Simulation summary

compound	case	functional	remark	result
clean C54-TiSi2(001)	surface Ti atom (bonded to H and 8 Si, and to C and Ga of the adsorbate; 0.1 Å above the adsorbate-free surface's top heavy atom) beside intact adsorbed GaMe3, θ = 0.64 nm⁻²	RPBE ΔSCF on r2SCAN+rVV10 geometries	its lab check passed, but had no case like this; the thin slab distorts; the surface is metastable, as it has a lower form; at best metastable, as a reacted form is lower	Ti 2p3/2 BE shift from the substrate signal 0.62 eV
bare TiN(100) surface	surface Ti atom (bonded to 5 N, and to O of the adsorbate; 0.1 Å below the adsorbate-free surface's top heavy atom; one of 4 alike) beside intact adsorbed W(CO)6, θ = 0.86 nm⁻²	RPBE ΔSCF on r2SCAN+rVV10 geometries	its lab check passed, but had no case like this	Ti 2p3/2 BE shift from the substrate signal 0.17 eV
hydroxylated anatase TiO2(001) surface (4.7 terminal OH/nm²)	surface Ti atom (bonded to 4 O, and to S of the adsorbate; 1.5 Å below the adsorbate-free surface's top heavy atom) beside the adsorbed product of the step OH* + EtSH → SEt* + H2O, θ = 0.78 nm⁻²	r2SCAN ΔSCF on r2SCAN+rVV10 geometries	its lab check passed, but had no case like this; the real surface's full reconstruction is left out; the product may have lower forms; less sure for a transition metal in a compound	Ti 2p3/2 BE shift from the substrate signal -0.70 eV; initial-state component of the Ti 2p3/2 binding energy shift with respect to the substrate line -0.68 eV; final-state (screening) contribution to the Ti 2p3/2 binding energy shift from the substrate line -0.02 eV